Compound  Space group  Theory  Cell volume per atom [Å³ per atom]
CaPdBi  Pnma  r2SCAN+rVV10  23.8